DFT results

An O atom (bonded to 2 In and 2 Ga; 3.59 Å from the defect) at interstitial H (charge -1; as a hydroxyl; nearest metals In at 2.7 Å, Zn at 2.7 Å, Ga at 2.8 Å, Zn at 2.8 Å and Zn at 3.3 Å) in non-crystalline In–Ga–Zn oxide with [In]:[Ga]:[Zn] = 5:1:6 was studied in LAK on r2SCAN geometries (remark: such values missed their lab check; a learned potential made the glass; it may ionize in a larger cell; metals trap two of the electrons, and in HSE06 such forms are almost never as stable as charge +1), where its quadrupole coupling C_Q of ¹⁷O equals 3.00 MHz.
An O atom (bonded to 4 In at 2.11 to 2.39 Å) in amorphous In-Ga-Zn oxide (In:Ga:Zn = 10:1:1) (defect-free, quenched sample 5) was studied in HSE06 on r2SCAN geometries (remark: such values missed their lab check; a learned potential made the glass), where its quadrupole coupling C_Q of ¹⁷O equals 4.40 MHz.
Within r2SCAN, an O atom (bonded to 1 In and 2 Zn at 1.89 to 2.04 Å) in non-crystalline In–Ga–Zn oxide with [In]:[Ga]:[Zn] = 1:3:2 (pristine structure from quench run 8) (remark: such values missed their lab check; a learned potential made the glass) is found to have a quadrupole coupling C_Q of ¹⁷O of 5.56 MHz and a field-gradient asymmetry η of 0.35.
Within r2SCAN, an O atom (bonded to 3 In and 1 Ga; 3.29 Å from the defect) at interstitial H (charge -1; as a hydroxyl; nearest metals In at 2.6 Å, In at 2.6 Å, Ga at 2.8 Å, Ga at 2.9 Å and In at 2.9 Å) in indium gallium oxide (amorphous, 2 In per 1 Ga) (remark: such values missed their lab check; a learned potential made the glass; it may ionize in a larger cell; metals trap two of the electrons, and in HSE06 such forms are almost never as stable as charge +1; includes a lasting rearrangement of the glass; the sign means little, as η is near 1) is found to have a quadrupole coupling C_Q of ¹⁷O of 3.06 MHz and a field-gradient asymmetry η of 0.91.
An O atom (bonded to 3 Ga; 2.98 Å from the defect) at interstitial H (charge -1; as H on metal; nearest metals Ga at 1.6 Å, Ga at 2.0 Å, Ga at 2.5 Å, Ga at 3.1 Å and Zn at 3.4 Å) in gallium zinc oxide (amorphous, 2 Ga per 1 Zn) was studied in r2SCAN (remark: such values missed their lab check; a learned potential made the glass; usually not the lowest form at this charge), where its quadrupole coupling C_Q of ¹⁷O equals 5.98 MHz and its field-gradient asymmetry η equals 0.30.
An O atom (bonded to 1 In and 3 Zn; 2.96 Å from the defect) at an O vacancy holding one H (charge -1; as H on metal; the missing O was bonded to 2 In and 2 Zn; nearest metals Zn at 1.8 Å, Zn at 2.0 Å, In at 2.3 Å, In at 2.7 Å and Zn at 3.4 Å) in indium zinc oxide (amorphous, 1 In per 5 Zn) was studied in LAK on r2SCAN geometries (remark: such values missed their lab check; a learned potential made the glass; it may ionize in a larger cell; metals trap two of the electrons, and in HSE06 such forms are almost never as stable as charge +1), where its quadrupole coupling C_Q of ¹⁷O equals -2.93 MHz.
Within LAK on r2SCAN geometries, an O atom (bonded to 1 In and 2 Ga; 2.14 Å from the defect) at interstitial H (charge +1; as a hydroxyl; nearest metals Ga at 2.4 Å, Ga at 2.4 Å, Ga at 3.0 Å, Ga at 3.1 Å and In at 3.4 Å) in indium gallium oxide (amorphous, 1 In per 2 Ga) (remark: such values missed their lab check; a learned potential made the glass) is found to have a quadrupole coupling C_Q of ¹⁷O of 2.83 MHz.
Within r2SCAN, an O atom (bonded to 2 In and 2 Zn at 2.04 to 2.21 Å) in amorphous In-Zn oxide (In:Zn = 1:2) (defect-free, quenched sample 4) (remark: such values missed their lab check; a learned potential made the glass) is found to have a quadrupole coupling C_Q of ¹⁷O of 1.84 MHz and a field-gradient asymmetry η of 0.82.
Within LAK on r2SCAN geometries, an O atom (neighbours Ga at 1.88 Å (which has 4 O), Zn at 1.91 Å (4 O), Zn at 1.94 Å (4 O), Zn at 2.35 Å (4 O); 2.41 Å from the defect) at interstitial H (charge -1; as H on metal; nearest metals Zn at 1.7 Å, Ga at 1.8 Å, Zn at 2.6 Å, Ga at 2.7 Å and Zn at 2.7 Å) in gallium zinc oxide (amorphous, 1 Ga per 1 Zn) (remark: such values missed their lab check; a learned potential made the glass; usually not the lowest form at this charge) is found to have a quadrupole coupling C_Q of ¹⁷O of 3.29 MHz and a field-gradient asymmetry η of 0.46.
An O atom (bonded to 2 In and 1 Zn; 2.95 Å from the defect) at an O vacancy holding one H (charge +1; as H on metal; the missing O was bonded to 3 In; nearest metals In at 2.0 Å, In at 2.5 Å, In at 3.2 Å, In at 3.3 Å and Ga at 3.5 Å) in non-crystalline In–Ga–Zn oxide with [In]:[Ga]:[Zn] = 3:2:1 was studied in HSE06 on r2SCAN geometries (remark: such values missed their lab check; a learned potential made the glass), where its quadrupole coupling C_Q of ¹⁷O equals 4.64 MHz.
An O atom (bonded to 4 In; 2.92 Å from the defect) at an O vacancy (charge +2; the missing O was bonded to 1 In, 1 Ga and 1 Zn; nearest metals In at 2.3 Å, Zn at 2.7 Å, Zn at 2.7 Å, Ga at 3.2 Å and Ga at 3.4 Å) in non-crystalline In–Ga–Zn oxide with [In]:[Ga]:[Zn] = 4:2:3 was studied in LAK on r2SCAN geometries (remark: such values missed their lab check; a learned potential made the glass; includes a lasting rearrangement of the glass), where its quadrupole coupling C_Q of ¹⁷O equals 2.73 MHz.
An O atom (bonded to 1 In, 2 Ga and 1 Zn; 3.09 Å from the defect) at interstitial H (charge -1; as H on metal; nearest metals Zn at 1.6 Å, Zn at 1.8 Å, In at 2.6 Å, Ga at 3.1 Å and Ga at 3.4 Å) in amorphous In-Ga-Zn oxide (In:Ga:Zn = 2:3:1) was studied in r2SCAN (remark: such values missed their lab check; a learned potential made the glass; usually not the lowest form at this charge; includes a lasting rearrangement of the glass), where its quadrupole coupling C_Q of ¹⁷O equals 3.53 MHz and its field-gradient asymmetry η equals 0.31.
Within HSE06 on r2SCAN geometries, an O atom (bonded to 1 In and 2 Zn; 3.71 Å from the defect) at interstitial H (charge -1; as a hydroxyl; nearest metals Zn at 2.4 Å, In at 2.8 Å, In at 2.9 Å, In at 3.0 Å and In at 3.1 Å) in indium zinc oxide (amorphous, 2 In per 1 Zn) (remark: such values missed their lab check; a learned potential made the glass; metals trap two of the electrons, and in HSE06 such forms are almost never as stable as charge +1; the sign means little, as η is near 1) is found to have a quadrupole coupling C_Q of ¹⁷O of 1.94 MHz.
An O atom (bonded to 3 Ga; 3.84 Å from the defect) at an O vacancy holding two H (charge +2; as one H on metal and a hydroxyl; the missing O was bonded to 3 Ga; nearest metals Ga at 1.9 Å, Ga at 2.0 Å, Ga at 2.1 Å, Zn at 3.0 Å and Ga at 3.1 Å) in amorphous Ga-Zn oxide (Ga:Zn = 5:1) was studied in r2SCAN (remark: such values missed their lab check; a learned potential made the glass), where its quadrupole coupling C_Q of ¹⁷O equals 3.43 MHz and its field-gradient asymmetry η equals 0.70.
An O atom (bonded to 4 In; 3.59 Å from the defect) at an O vacancy holding two H (charge +2; as one H on metal and a hydroxyl; the missing O was bonded to 4 In; nearest metals In at 2.0 Å, In at 2.3 Å, In at 2.4 Å, In at 2.9 Å and In at 4.0 Å) in am-In2O3 was studied in LAK on r2SCAN geometries (remark: such values missed their lab check; a learned potential made the glass), where its quadrupole coupling C_Q of ¹⁷O equals 2.11 MHz.
An O atom (bonded to 1 In, 2 Ga and 1 Zn; 2.90 Å from the defect) at two interstitial H from a split H2 (charge 0; as one H on metal and a hydroxyl; the metals nearest to either H are Zn at 1.6 Å, Ga at 2.4 Å, Zn at 2.5 Å, Ga at 2.6 Å and Zn at 2.7 Å) in low-density a-InGaZnO4 model with ρ = 5.53 g·cm⁻³ was studied in r2SCAN (remark: such values missed their lab check; a learned potential made the glass), where its quadrupole coupling C_Q of ¹⁷O equals -2.54 MHz and its field-gradient asymmetry η equals 0.61.
An O atom (bonded to 1 In and 3 Zn; 3.36 Å from the defect) at an O vacancy (charge +2; the missing O was bonded to 3 In and 1 Zn; nearest metals In at 2.3 Å, In at 2.3 Å, In at 2.4 Å, Zn at 2.8 Å and Zn at 3.3 Å) in amorphous In-Ga-Zn oxide (In:Ga:Zn = 2:1:3) was studied in HSE06 on r2SCAN geometries (remark: such values missed their lab check; a learned potential made the glass), where its quadrupole coupling C_Q of ¹⁷O equals -1.76 MHz.
An O atom (bonded to 4 In; 3.70 Å from the defect) at an O vacancy holding two H (charge 0; as two H on metals; the missing O was bonded to 3 In; nearest metals In at 2.0 Å, In at 2.1 Å, In at 2.2 Å, In at 3.3 Å and Zn at 3.3 Å) in indium zinc oxide (amorphous, 5 In per 1 Zn) was studied in r2SCAN (remark: such values missed their lab check; a learned potential made the glass), where its quadrupole coupling C_Q of ¹⁷O equals 2.05 MHz and its field-gradient asymmetry η equals 0.47.
An O atom (bonded to 3 Ga; 3.58 Å from the defect) at an O vacancy (charge +2; the missing O was bonded to 3 Ga; nearest metals Ga at 2.2 Å, Ga at 2.5 Å, Ga at 2.5 Å, Ga at 3.0 Å and Ga at 3.6 Å) in amorphous Ga2O3 was studied in LAK on r2SCAN geometries (remark: such values missed their lab check; a learned potential made the glass), where its quadrupole coupling C_Q of ¹⁷O equals 4.14 MHz.
An O atom (bonded to 3 Zn; 3.26 Å from the defect) at interstitial H (charge +1; as a hydroxyl; nearest metals Zn at 2.3 Å, Zn at 2.4 Å, Ga at 2.6 Å, Zn at 2.7 Å and Zn at 3.1 Å) in gallium zinc oxide (amorphous, 1 Ga per 2 Zn) was studied in HSE06 on r2SCAN geometries (remark: such values missed their lab check; a learned potential made the glass; includes a lasting rearrangement of the glass), where its quadrupole coupling C_Q of ¹⁷O equals 5.14 MHz.
An O atom (bonded to 3 In and 1 Zn; 2.82 Å from the defect) at an O vacancy with one H 2.7 Å away (charge -1; as H on metal; the missing O was bonded to 4 In; the metals nearest to the vacant site are In at 1.9 Å, In at 2.3 Å, In at 2.6 Å, In at 2.7 Å and In at 2.8 Å) in amorphous In-Ga-Zn oxide (In:Ga:Zn = 3:1:1) was studied in LAK on r2SCAN geometries (remark: such values missed their lab check; a learned potential made the glass; it may ionize in a larger cell; metals trap two of the electrons, and in HSE06 such forms are almost never as stable as charge +1), where its quadrupole coupling C_Q of ¹⁷O equals -1.25 MHz.
Within r2SCAN, an O atom (neighbours In at 2.10 Å (which has 4 O), In at 2.17 Å (4 O), In at 2.18 Å (6 O), In at 2.25 Å (7 O); 2.7 Å from the defect) at an O vacancy (charge 0; the missing O was bonded to 4 In; nearest metals In at 1.7 Å, In at 2.2 Å, In at 2.4 Å, In at 2.8 Å and In at 3.3 Å) in indium gallium oxide (amorphous, 3 In per 1 Ga) (remark: such values missed their lab check; a learned potential made the glass; it may ionize in a larger cell) is found to have a quadrupole coupling C_Q of ¹⁷O of 1.17 MHz and a field-gradient asymmetry η of 0.60.
Within HSE06 on r2SCAN geometries, an O atom (bonded to 1 Ga and 2 Zn; 3.04 Å from the defect) at interstitial H (charge -1; as H on metal; nearest metals Zn at 1.6 Å, Zn at 1.7 Å, Zn at 2.5 Å, Zn at 3.0 Å and Ga at 3.0 Å) in gallium zinc oxide (amorphous, 1 Ga per 5 Zn) (remark: such values missed their lab check; a learned potential made the glass; usually not the lowest form at this charge; includes a lasting rearrangement of the glass) is found to have a quadrupole coupling C_Q of ¹⁷O of 4.53 MHz.
Within r2SCAN, an O atom (bonded to 1 In, 1 Ga and 2 Zn; to 1 In, 1 Ga and 1 Zn without the defect; 2.58 Å from the defect) at an O vacancy holding two H (charge 0; as two H on metals; the missing O was bonded to 1 Ga and 2 Zn; nearest metals Ga at 1.9 Å, Zn at 1.9 Å, Zn at 2.1 Å, Zn at 3.1 Å and Ga at 3.3 Å) in amorphous In-Ga-Zn oxide (In:Ga:Zn = 1:1:2) (remark: such values missed their lab check; a learned potential made the glass) is found to have a quadrupole coupling C_Q of ¹⁷O of 4.01 MHz and a field-gradient asymmetry η of 0.59.